First-principles data

Crystal, Symmetry, Case, Theory, Remark, Result
(2×1) reconstruction of clean Si(001), -, "band of the antisymmetric deformation of SnH3 bonded to Si (2 modes per cell) at the reacting site after the step SnH4(g) → SnH3* + H* (at the two atoms of one dimer (bare Si and bare Si)), 2.4 nm² cell", rev-vdW-DF2, the product may have lower forms, intensity-weighted centroid of the harmonic frequencies 681 cm-1
gaseous XeF3⁻, -, "singlet, anion of: xenon trifluoride", ωB97X-D3(BJ), -, "harm. freq. (mode 1/6, ascending) 94 cm-1; harm. freq. (mode 2/6, ascending) 202 cm-1; harm. freq. (mode 3/6, ascending) 220 cm-1; harm. freq. (mode 4/6, ascending) 238 cm-1; harm. freq. (mode 5/6, ascending) 453 cm-1; harm. freq. (mode 6/6, ascending) 507 cm-1"
α-cristobalite SiO2(101) with 4.9 NH2 per nm², -, "band of the rock of NH2 bonded to Si (4 modes per cell) at the reacting site after the step N-H* + HfCl4 → N-HfCl3* + HCl, 1.6 nm² cell", DFT (PBEsol), "such values missed their lab check in r2SCAN+rVV10; one of several forms of this termination; the product may have lower forms; less sure, as it couples to atoms that were held", intensity-weighted centroid of the harmonic frequencies 847 cm-1
gaseous Hf(O)H⁻, -, "singlet, anion of: hydridooxohafnium", ωB97X-D3(BJ), -, "harm. freq. (mode 1/3, ascending) 470 cm-1; harm. freq. (mode 2/3, ascending) 903 cm-1; harm. freq. (mode 3/3, ascending) 1438 cm-1"
beta-silicon nitride, -, "hydrogen–magnesium complex (H_i–Mg_Si), charge -1, C1 symmetry, local vibrational mode: the 3rd highest of 3 found about its light atoms, mostly of atoms other than the defect's H, in a phonon gap", HSE06 at r2SCAN's lattice, "its lab check passed, but had no case like this; further local modes may be missing; may lie within the host's longitudinal optical band", mode frequency (harmonic) 768 cm-1
hydroxyl-terminated α-Al2O3(0001) (15.3 μ-OH/nm²), -, "loss peak (mostly the O-H stretch of OH bonded to two Al; the lower in wavenumber of 2 such) in the infrared difference spectrum (after less before, reacting groups only, field normal to the surface, 20 cm-1 line width) of the step O-H* + Hf(OMe)4 → O-Hf(OMe)3* + MeOH, 1.4 nm² cell", r2SCAN+rVV10, such values missed their lab check in r2SCAN+rVV10; the product may have lower forms, harmonic normal-mode frequency 3806 cm-1
4H-SiC(0001) with one Si–H bond at every outermost Si atom, -, "band of the symmetric Si-C stretch of CH3 bonded to Si (one mode per cell) at the reacting site after the step Si-H* + SiMe3(NMe2) → Si-SiMe3* + HNMe2, 1.0 nm² cell", DFT (PBEsol), the product may have lower forms, harmonic normal-mode frequency 632 cm-1
wurtzite GaN, P63mc, "N on Ga's site, charge +1, C3v symmetry, local vibrational mode: the 3rd highest of 5, mostly of atoms other than the defect's N, in a phonon gap", PBEsol at r2SCAN's lattice, "its lab check passed, but had no case like this", mode frequency (harmonic) 444 cm-1